First-principles data

According to HSE06, a zirconium substitutional on hafnium (Zr(Hf)) in Hf3GeO8 (#215) (16.7% Zr doping) has a calculated largest E_g near the Fermi energy of 5.677 eV and a calculated ε(lowest unoccupied) − ε(highest occupied) of 5.677 eV. At the LDA level, a 2D form of Ge2Bi2Se5 (#164) (1 monolayer) shows an electron affinity χ of 5.1 eV.